DFT results

BaSrMg2O8 (C2), 1 + 1 superlattice / MACE-MPA-0 (machine-learned potential) / E_f: -1.8 eV per atom